First-principles data

MnBr2 (C2/m, monoclinic), (001) biaxial strain, ε = +1.6% / MS2 (remark: doubtful) / conduction-band effective mass: 1.89 m_e
PbZnSeTe (Pmm2, orthorhombic) / PBE+D3(BJ) / minimum optical phonon frequency ω_min at the Γ point (imaginary modes negative): -74.77 cm-1